First-principles data

Ca6CuSb2 in P-62m by r2SCAN+rVV10 → 400–700 nm absorption cross section per volume of a sphere in water in the small-particle limit 20 μm²/μm³, 700–1350 nm absorption cross section per volume of a sphere in water in the small-particle limit 8.6 μm²/μm³
Zn3Al12Ge in P4/mmm by r2SCAN → 400–700 nm absorption cross section per volume of a sphere in water in the small-particle limit 3.0 μm²/μm³, 700–1350 nm absorption cross section per volume of a sphere in water in the small-particle limit 1.0 μm²/μm³
Zr$_3$PtN in Cmcm by r2SCAN → 400–700 nm absorption cross section per volume of a sphere in water in the small-particle limit 19 μm²/μm³, 700–1350 nm absorption cross section per volume of a sphere in water in the small-particle limit 4.9 μm²/μm³
Zr$_2$Pd$_9$In in I4mm by r2SCAN → 400–700 nm absorption cross section per volume of a sphere in water in the small-particle limit 9.8 μm²/μm³, 700–1350 nm absorption cross section per volume of a sphere in water in the small-particle limit 3.8 μm²/μm³
LaRe$_4$GeSi in Amm2 by r2SCAN → 400–700 nm absorption cross section per volume of a sphere in water in the small-particle limit 6.4 μm²/μm³, 700–1350 nm absorption cross section per volume of a sphere in water in the small-particle limit 4.7 μm²/μm³
La$_2$AuC$_2$ in C2/c by r2SCAN → 400–700 nm absorption cross section per volume of a sphere in water in the small-particle limit 26 μm²/μm³, 700–1350 nm absorption cross section per volume of a sphere in water in the small-particle limit 8.0 μm²/μm³
Ba$_2$Pt$_4$CuZn$_3$ in P$\bar{4}$m2 by r2SCAN → 400–700 nm absorption cross section per volume of a sphere in water in the small-particle limit 19 μm²/μm³, 700–1350 nm absorption cross section per volume of a sphere in water in the small-particle limit 5.9 μm²/μm³
Hf3TiSb2As2 in P3m1 by r2SCAN → 400–700 nm absorption cross section per volume of a sphere in water in the small-particle limit 13 μm²/μm³, 700–1350 nm absorption cross section per volume of a sphere in water in the small-particle limit 6.0 μm²/μm³
La$_8$As$_3$Se$_5$ in R$\bar{3}$m by r2SCAN+rVV10 → 400–700 nm absorption cross section per volume of a sphere in water in the small-particle limit 10 μm²/μm³, 700–1350 nm absorption cross section per volume of a sphere in water in the small-particle limit 27 μm²/μm³
MoPt$_5$ in Cmmm by r2SCAN → 400–700 nm absorption cross section per volume of a sphere in water in the small-particle limit 8.4 μm²/μm³, 700–1350 nm absorption cross section per volume of a sphere in water in the small-particle limit 2.5 μm²/μm³
CaIr$_3$Sn$_2$ in P6/mmm by r2SCAN → 400–700 nm absorption cross section per volume of a sphere in water in the small-particle limit 23 μm²/μm³, 700–1350 nm absorption cross section per volume of a sphere in water in the small-particle limit 4.8 μm²/μm³
TiGa$_6$ in P6$_3$/mmc by r2SCAN → 400–700 nm absorption cross section per volume of a sphere in water in the small-particle limit 9.8 μm²/μm³, 700–1350 nm absorption cross section per volume of a sphere in water in the small-particle limit 4.1 μm²/μm³